Calculated properties

2-atom Co cluster supported on α-cristobalite SiO2(101) with a single-silanol density of 4.9 nm⁻², most stable structure located, not reacted with the substrate by HSE06+D3(BJ)//r2SCAN+rVV10 (remark: the same calculation in r2SCAN+rVV10 missed its lab check) => Eb/n relative to isolated adatoms (positive = attractive) 0.61 eV, binding energy of one atom to the rest of the adsorbed cluster, relative to an isolated adatom (positive if bound) 1.22 eV, cohesive energy per atom of the adsorbed cluster, including its bonding to the surface, vs. free atoms (positive = bound) 1.20 eV
clean GaN(10-10) surface with an adsorbed Mn_6 cluster, most stable structure located, not reacted with the substrate by PBEsol (remark: the same calculation in r2SCAN+rVV10 missed its lab check; the intact adatom is only metastable; a larger cell may hold a lower, longer shape; the flat form isn't level) => Eb/n relative to isolated adatoms (positive = attractive) 0.63 eV, binding energy of one atom to the rest of the adsorbed cluster, relative to an isolated adatom (positive if bound) 0.52 eV
a 4-atom Mg cluster on bare GaAs(110), lowest form found, unreacted with the surface by r2SCAN+rVV10 (remark: this method missed its lab check; a larger cell may hold a lower, longer shape; the flat form isn't level) => Eb/n relative to isolated adatoms (positive = attractive) -0.02 eV, per-atom energy with the bulk metal as zero 0.21 eV, cohesive energy per atom of the adsorbed cluster, including its bonding to the surface, vs. free atoms (positive = bound) 1.61 eV, energy cost of dividing into two surface-bound clusters with 2 and 2 atoms 0.57 eV
Bi_2 on bare CoSi2(111) terminated by a Si-Co-Si trilayer, most stable structure located, not reacted with the substrate by r2SCAN+rVV10 (remark: this method missed its lab check) => Eb/n relative to isolated adatoms (positive = attractive) -0.35 eV, binding energy of one atom to the rest of the adsorbed cluster, relative to an isolated adatom (positive if bound) -0.69 eV, cohesive energy per atom of the adsorbed cluster, including its bonding to the surface, vs. free atoms (positive = bound) 3.45 eV
Sn_4 cluster on a 1T-HfS2 monolayer, most stable structure located, not reacted with the substrate by PBEsol (remark: the same calculation in r2SCAN+rVV10 missed its lab check) => Eb/n relative to isolated adatoms (positive = attractive) 0.23 eV, binding energy of one atom to the rest of the adsorbed cluster, relative to an isolated adatom (positive if bound) 0.85 eV, energy cost of dividing into two surface-bound clusters with 2 and 2 atoms 1.38 eV
6-atom Ag cluster on hydroxylated monoclinic HfO2(-111), with 2.3 terminal OH and 2.3 bridging OH per nm², most stable structure located, not reacted with the substrate by r2SCAN+rVV10 (remark: this method missed its lab check) => Eb/n relative to isolated adatoms (positive = attractive) 1.18 eV, binding energy of one atom to the rest of the adsorbed cluster, relative to an isolated adatom (positive if bound) 1.69 eV, per-atom energy with the bulk metal as zero 1.12 eV, cohesive energy per atom of the adsorbed cluster, including its bonding to the surface, vs. free atoms (positive = bound) 2.05 eV, energy cost of dividing into two surface-bound clusters with 4 and 2 atoms 0.96 eV, energy cost of dividing into two surface-bound clusters with 3 and 3 atoms 1.78 eV
Re_4 on clean distorted-cubic TaN(100), most stable structure located, not reacted with the substrate by PBEsol (remark: the same calculation in r2SCAN+rVV10 missed its lab check; rests on an intact structure that is metastable against reacting with the surface; a soft, vacancy-free slab, unlike the real crystal) => Eb/n relative to isolated adatoms (positive = attractive) 1.51 eV, binding energy of one atom to the rest of the adsorbed cluster, relative to an isolated adatom (positive if bound) 2.49 eV, per-atom energy with the bulk metal as zero 2.29 eV, cohesive energy per atom of the adsorbed cluster, including its bonding to the surface, vs. free atoms (positive = bound) 6.50 eV, energy cost of dividing into two surface-bound clusters with 2 and 2 atoms 2.76 eV
Ru5 cluster adsorbed on monolayer MoTe2, most stable structure located, not reacted with the substrate by PBEsol (remark: the same calculation in r2SCAN+rVV10 missed its lab check; an atom lies within the surface; includes the cost of raising sunken adatoms to the surface; rests on an intact structure that is metastable against reacting with the surface) => Eb/n relative to isolated adatoms (positive = attractive) -0.10 eV, binding energy of one atom to the rest of the adsorbed cluster, relative to an isolated adatom (positive if bound) 0.14 eV